First-principles data

When MoO2Cl2 adsorbed on a full inhibitor layer of (dimethylamino)trimethylsilane (bound by SiMe3(NMe2) + H* → SiC3H9* + C2H7N; 3.1 per nm²) on hydroxylated monoclinic HfO2(-111), with 2.3 terminal OH and 2.3 bridging OH per nm² (1.31 nm² cell, gas at 10 Pa) is calculated with transition-state theory on r2SCAN+rVV10 (remark: not checked against measurements; with estimated vibrations), the log10 of the equilibrium fractional coverage by the intact molecule, ignoring reactions (400 °C) is -10.5.

When the reaction [C6H6N]* + Ru(EtCp)2 → EtCp* + [C6H6N]Ru(EtCp) (Ru(EtCp)2 = bis(ethylcyclopentadienyl)ruthenium) at a full inhibitor layer of aniline (bound by aniline → C6H6N* + ½ H2; 3.9 per nm²) on clean (100) surface of copper (surface cell area 1.01 nm²) is calculated with rev-vdW-DF2//r2SCAN+rVV10 (remark: not checked against measurements; a surface atom is drawn up, over an unknown barrier), the reaction energy (from the separated reactants to the separated products) is 3.09 eV.